Calculated properties

Fe$_{3}$CoPd$_{2}$Ni$_{6}$ [P4mm] (+1.5% biaxial strain in the (110) plane, other dimensions held) was studied in EAM (force field), where its elastic strain energy equals 5.395 meV/atom and its mean biaxial stress (tension positive) equals 4.648 GPa.
Within DFT-r2SCAN, Co$_{4}$P$_{4}$Se$_{3}$S [R3] (+3% biaxial strain in the (11-20) plane) is found to have an elastic strain energy of 25.01 meV/atom and a mean biaxial stress (tension positive) of 9.001 GPa.
BaCaPb [Pnma] (-1.5% biaxial strain in the (100) plane, other dimensions held) was studied in DFT-PBEsol, where its elastic strain energy equals 4.101 meV/atom and its mean biaxial stress (tension positive) equals -1.094 GPa.
RuAl$_{2}$ [I4/mmm] (+1.5% biaxial strain in the (100) plane, other dimensions held) was studied in DFT-r2SCAN, where its elastic strain energy equals 7.860 meV/atom and its mean biaxial stress (tension positive) equals 6.056 GPa.